Relaxed structures from a DFT study of Hf(HCl)(NH)Cl3 adsorbed on Hf/N-terminated HfN(100)

They can include metastable forms and reference structures, such as a clean host or a free molecule. Learned potentials proposed many of the starting structures, and made any amorphous part.

A slab (Cl4H2Hf41N41), relaxed in rev-vdW-DF2 with the first 40 atoms held:
88
Lattice="10.1277 0 0 0 10.1277 0 0 0 25" pbc="T T F"
N 0.01 0 6
Hf 5.074 0 6
N 3.048 1.013 6
Hf 8.112 1.013 6
Hf 1.023 2.026 6
N 6.087 2.026 6
Hf 4.061 3.038 6
N 9.125 3.038 6
N 2.035 4.051 6
Hf 7.099 4.051 6
Hf 0.01 5.064 6
N 5.074 5.064 6
Hf 3.048 6.077 6
N 8.112 6.077 6
N 1.023 7.089 6
Hf 6.087 7.089 6
N 4.061 8.102 6
Hf 9.125 8.102 6
Hf 2.035 9.115 6
N 7.099 9.115 6
Hf 0.01 0 8.265
N 5.074 0 8.265
Hf 3.048 1.013 8.265
N 8.112 1.013 8.265
N 1.023 2.026 8.265
Hf 6.087 2.026 8.265
N 4.061 3.038 8.265
Hf 9.125 3.038 8.265
Hf 2.035 4.051 8.265
N 7.099 4.051 8.265
N 0.01 5.064 8.265
Hf 5.074 5.064 8.265
N 3.048 6.077 8.265
Hf 8.112 6.077 8.265
Hf 1.023 7.089 8.265
N 6.087 7.089 8.265
Hf 4.061 8.102 8.265
N 9.125 8.102 8.265
N 2.035 9.115 8.265
Hf 7.099 9.115 8.265
Hf 8.102 0.999 10.515
Hf 1.022 2.025 10.512
Hf 4.07 3.05 10.514
Hf 7.09 4.087 10.518
Hf 10.122 5.077 10.519
Hf 3.082 6.093 10.517
Hf 9.092 8.093 10.519
Hf 2.056 9.1 10.519
Hf 5.079 10.088 10.517
N 3.055 1.011 10.564
N 6.087 2.023 10.565
N 9.117 3.039 10.561
N 2.036 4.061 10.562
N 5.075 5.066 10.561
N 8.108 6.082 10.568
N 1.022 7.09 10.564
N 4.057 8.101 10.569
N 7.097 9.116 10.56
N 0.011 10.12 10.561
Hf 6.08 7.095 10.689
Hf 0.021 0.006 12.696
Hf 3.042 1.029 12.7
Hf 6.088 2.027 12.693
Hf 9.129 3.03 12.698
Hf 2.021 4.045 12.695
Hf 1.015 7.086 12.699
N 5.067 0.03 12.773
N 8.125 1.044 12.796
N 1.02 2.025 12.845
N 4.047 3.011 12.798
N 7.11 4.032 12.793
Hf 5.053 5.005 12.815
N 0.038 5.052 12.807
N 3.022 6.06 12.773
Hf 8.164 6.051 12.835
N 9.145 8.111 12.793
N 2.011 9.127 12.829
Hf 7.135 9.165 12.82
N 6.075 7.094 12.949
Hf 4.002 8.131 12.947
Hf 5.986 7.153 15.081
N 4.202 8.023 15.051
Cl 5.018 4.818 15.434
Cl 8.313 5.977 15.437
Cl 7.251 9.316 15.425
H 3.518 8.349 15.737
H 5.361 5.885 17.891
Cl 5.847 7.091 17.938

A slab (Cl4H2Hf41N41), relaxed in rev-vdW-DF2 with the first 40 atoms held:
88
Lattice="10.1277 0 0 0 10.1277 0 0 0 25" pbc="T T F"
N 0.01 0 6
Hf 5.074 0 6
N 3.048 1.013 6
Hf 8.112 1.013 6
Hf 1.023 2.026 6
N 6.087 2.026 6
Hf 4.061 3.038 6
N 9.125 3.038 6
N 2.035 4.051 6
Hf 7.099 4.051 6
Hf 0.01 5.064 6
N 5.074 5.064 6
Hf 3.048 6.077 6
N 8.112 6.077 6
N 1.023 7.089 6
Hf 6.087 7.089 6
N 4.061 8.102 6
Hf 9.125 8.102 6
Hf 2.035 9.115 6
N 7.099 9.115 6
Hf 0.01 0 8.265
N 5.074 0 8.265
Hf 3.048 1.013 8.265
N 8.112 1.013 8.265
N 1.023 2.026 8.265
Hf 6.087 2.026 8.265
N 4.061 3.038 8.265
Hf 9.125 3.038 8.265
Hf 2.035 4.051 8.265
N 7.099 4.051 8.265
N 0.01 5.064 8.265
Hf 5.074 5.064 8.265
N 3.048 6.077 8.265
Hf 8.112 6.077 8.265
Hf 1.023 7.089 8.265
N 6.087 7.089 8.265
Hf 4.061 8.102 8.265
N 9.125 8.102 8.265
N 2.035 9.115 8.265
Hf 7.099 9.115 8.265
Hf 5.064 0.034 10.521
Hf 8.098 1.022 10.516
Hf 1.06 2.041 10.525
Hf 7.065 4.042 10.52
Hf 0.026 5.053 10.518
Hf 3.054 6.036 10.525
Hf 6.078 7.076 10.515
Hf 9.126 8.101 10.516
Hf 2.045 9.128 10.515
N 0.011 0.011 10.561
N 3.051 1.01 10.558
N 6.087 2.028 10.56
N 9.126 3.038 10.561
N 2.032 4.049 10.554
N 5.072 5.065 10.558
N 8.112 6.067 10.562
N 1.033 7.089 10.56
N 4.061 8.1 10.565
N 7.091 9.115 10.563
Hf 4.061 3.038 10.679
Hf 9.12 3.038 12.694
Hf 8.119 6.083 12.697
Hf 1.015 7.098 12.695
Hf 4.062 8.1 12.697
Hf 7.106 9.11 12.699
Hf 0.006 10.123 12.697
Hf 3.036 0.979 12.822
N 8.14 1 12.793
N 0.997 2.019 12.806
Hf 6.125 2.005 12.825
N 7.126 4.062 12.792
Hf 5.093 5.092 12.822
N 10.118 5.072 12.812
N 3.034 6.1 12.806
N 6.099 7.114 12.79
N 9.126 8.103 12.842
N 2.026 9.089 12.789
N 5.086 10.099 12.792
Hf 2.005 4.066 12.866
N 4.067 3.035 13.007
N 2.082 4.027 15.111
Hf 4.047 3.045 15.265
Cl 2.9 0.803 15.386
Cl 6.34 1.903 15.392
Cl 5.149 5.309 15.386
H 1.365 3.474 15.592
H 2.099 4.935 15.59
Cl 3.93 3.103 17.668

A slab (Cl4H2Hf41N41), relaxed in rev-vdW-DF2 with the first 40 atoms held:
88
Lattice="10.1277 0 0 0 10.1277 0 0 0 25" pbc="T T F"
N 0.01 0 6
Hf 5.074 0 6
N 3.048 1.013 6
Hf 8.112 1.013 6
Hf 1.023 2.026 6
N 6.087 2.026 6
Hf 4.061 3.038 6
N 9.125 3.038 6
N 2.035 4.051 6
Hf 7.099 4.051 6
Hf 0.01 5.064 6
N 5.074 5.064 6
Hf 3.048 6.077 6
N 8.112 6.077 6
N 1.023 7.089 6
Hf 6.087 7.089 6
N 4.061 8.102 6
Hf 9.125 8.102 6
Hf 2.035 9.115 6
N 7.099 9.115 6
Hf 0.01 0 8.265
N 5.074 0 8.265
Hf 3.048 1.013 8.265
N 8.112 1.013 8.265
N 1.023 2.026 8.265
Hf 6.087 2.026 8.265
N 4.061 3.038 8.265
Hf 9.125 3.038 8.265
Hf 2.035 4.051 8.265
N 7.099 4.051 8.265
N 0.01 5.064 8.265
Hf 5.074 5.064 8.265
N 3.048 6.077 8.265
Hf 8.112 6.077 8.265
Hf 1.023 7.089 8.265
N 6.087 7.089 8.265
Hf 4.061 8.102 8.265
N 9.125 8.102 8.265
N 2.035 9.115 8.265
Hf 7.099 9.115 8.265
Hf 5.052 0.014 10.517
Hf 8.144 1.02 10.527
Hf 4.024 3.025 10.519
Hf 7.108 4.044 10.519
Hf 0.019 5.032 10.524
Hf 3.039 6.063 10.517
Hf 6.088 7.09 10.512
Hf 9.134 8.118 10.515
Hf 2.026 9.155 10.519
N 3.054 1.012 10.558
N 6.086 2.026 10.56
N 9.129 3.032 10.562
N 2.033 4.051 10.558
N 5.071 5.055 10.562
N 8.12 6.08 10.554
N 1.023 7.092 10.56
N 4.053 8.103 10.563
N 7.096 9.123 10.558
N 0.012 10.126 10.554
Hf 1.032 2.017 10.684
Hf 6.087 2.026 12.695
Hf 5.084 5.071 12.697
Hf 8.105 6.088 12.692
Hf 1.02 7.089 12.691
Hf 4.065 8.088 12.699
Hf 7.09 9.113 12.698
N 8.091 1.011 12.819
N 4.084 3.057 12.784
Hf 9.08 3.066 12.775
Hf 2.05 4.091 12.803
N 7.081 4.061 12.809
N 10.122 5.085 12.802
N 3.055 6.095 12.802
N 6.087 7.092 12.842
N 9.114 8.08 12.793
N 2.04 9.082 12.775
N 5.099 10.114 12.815
Hf 10.109 10.089 12.81
Hf 3.103 0.985 12.907
N 1.025 2.022 13.059
N 3.021 1.025 15.036
Hf 1.275 1.825 15.303
Cl 1.95 4.33 15.426
Cl 9.952 9.909 15.393
Cl 8.825 3.673 15.54
H 3.697 0.684 15.723
H 10.03 4.275 15.665
Cl 1.049 1.993 17.688
